{"compound": "surface reaction (CH3)3CN_ads → CH3C(CH2)(CH3)N_ads + H_ads on single-crystal W(110)", "method": "RPBE//rev-vdW-DF2", "activation barrier from the adsorbed reactant [eV]": 0.98}
{"compound": "F on O's site in amorphous InGaZnO4", "system": "at an O site originally bonded to Ga at 1.89 Å, Zn at 2.02 Å, In at 2.18 Å", "method": "DD-PBE0", "remark": "a learned potential made the glass; not checked against measurements; one site in one model", "transition level below conduction band (+1/-1) [eV]": -0.91}
{"compound": "In-Ga-Zn oxide (amorphous, 1:4:1 metal atomic ratio)", "system": "In atom (neighbours O at 2.09, 2.14, 2.24, 2.25, 2.37 and 2.39 Å; nearest metal Ga at 3.14 Å; 4.68 Å from the defect) at an O vacancy (charge +1; the missing O was bonded to 1 In, 2 Ga and 1 Zn; nearest metals Ga at 1.8 Å, In at 2.3 Å, Zn at 2.7 Å, Ga at 2.8 Å and Zn at 3.2 Å)", "method": "LAK on r²SCAN geometries", "remark": "a learned potential made the glass; this form is never the stable one in HSE06", "net s spin on the atom (in its PAW sphere) [electrons]": 0.003, "net p spin on the atom (in its PAW sphere) [electrons]": 0.000, "net d spin on the atom (in its PAW sphere) [electrons]": 0.000}
{"compound": "diamond-cubic germanium", "space_group": "Fd-3m, no. 227", "system": "V(Ge)-Bi(Ge) complex, total magnetic moment 1 μB for q = 0 and 2 μB for q = -1", "method": "HSE06", "remark": "the spin is unsure; depends on the cell's size", "mass-weighted displacement ΔQ between the charge states (0/-1) [amu^½ Å]": 0.83, "largest displacement of an atom between the charge states (0/-1) [Å]": 0.03}
{"compound": "amorphous Al2O3 with a surface OH density of 7.2 nm⁻²", "system": "C atom (in C2H6ClSi; bonded to 3 H and Si; one of 2 alike) of reacted SiMe2Cl2 (split into C2H6ClSi (on O) and Cl (with no bond to the surface)), adsorbed at a surface density of 0.90 × 10¹⁴ per cm²", "method": "r²SCAN ΔSCF on r²SCAN+rVV10 geometries", "remark": "its lab check passed, but had no case like this; one small patch, and a learned potential made the glass; the surface is metastable, as it has a lower form; other products may be lower", "core-level C 1s binding energy (from the vacuum level of the adsorbate-free surface, calibrated to one measured line) [eV]": 289.16}
{"compound": "aqueous etch step in which H2O, aided by ethylenediamine (en), breaks the Si-O bond of the SiO2 model cluster Si(OH)3-OSiH3", "system": "associative alternative to the lowest reaction path identified, at 1 M etchant with 3 more explicit waters", "method": "ωB97M-V/C-PCM//B3LYP-D4", "remark": "this method missed its lab check", "Gibbs energy barrier at 25 °C (largest rise from the reactants or any minimum reached first) [kJ/mol]": 64.5}
{"compound": "hydrogenated amorphous silicon-carbon alloy (a-SiC:H) with 42 at.% H (model composition Si40C44H60)", "system": "reaction Si-Si + HCl → Si-Cl + H-Si of one molecule with one Si-Si bond, at one 2.49 Å bond picked for a low product, with the attacked Si bonded to 1 H, 2 C and 1 Si, and the leaving Si to 3 C and 1 Si at angles of 98°, 107° and 135° to the bond, with the molecule beside it, before it reacts", "method": "r²SCAN+rVV10", "remark": "the glass is a bond-switching model", "Bader charge of the attacked Si [e]": 2.14, "Bader charge of the leaving Si [e]": 1.84, "Bader charge of the molecule's Cl [e]": -0.38, "Bader charge of the transferred H [e]": 0.32}
{"compound": "reaction SiH2(OH)-SiH(SiH3)2 + HF (Si-Si cleavage, aqueous, Si cluster model)", "system": "3 additional explicit H₂O, etchant at 1 mol L⁻¹, associative reaction path", "method": "r²SCAN-D4/SMD//B3LYP-D4", "remark": "this method missed its lab check", "Gibbs energy barrier at 25 °C (largest rise from the reactants or any minimum reached first) [kJ/mol]": 67.9, "log10 of the Eyring rate per bond in s⁻¹ (25 °C, 1 mol/L of etchant)": 0.9}
{"compound": "AlN(10-10), starting from the clean surface, with 4.3 N per nm² each exchanged for 3 Cl", "system": "0.93 nm² supercell", "method": "rev-vdW-DF2//r²SCAN+rVV10", "remark": "a rebuilt layer, which a real surface needn't reach", "shift of the vacuum level from the unmodified surface (against the potential deep in the slab) [eV]": 1.83}
{"compound": "layered hexagonal phase of AlN with a boron cation fraction of 4.17%, constrained to stay flat", "system": "fully relaxed, single Al46B2N48 SQS", "method": "PBEsol", "remark": "not checked against measurements", "energy relative to the wurtzite phase [meV per formula unit]": 224.5}
{"compound": "molybdenum", "space_group": "Im-3m, no. 229", "system": "F–vacancy complex, exposed to HF and H2 at 1 bar each, equilibrium vacancy population, compound formation suppressed", "method": "PBEsol on rescaled r²SCAN geometries", "remark": "not checked against measurements", "log10 of the solubility in F atoms per host atom (100 °C)": -56.7, "log10 of the solubility in F atoms per host atom (400 °C)": -32.9, "log10 of the solubility in F atoms per host atom (800 °C)": -21.8}
{"compound": "O vacancy with added H near the amorphous SiO2/amorphous InGaZnO4 interface (model 2)", "system": "in the amorphous SiO2, 5.7 Å away from interface 1", "method": "r²SCAN", "remark": "one site in one model; shallow levels aren't counted; the passivant doesn't stay bonded at the defect; its depth differs with its charge", "stable charge with the Fermi level at the VBM of amorphous InGaZnO4 [e]": 3, "stable charge with the Fermi level at the CBM of amorphous InGaZnO4 [e]": 1}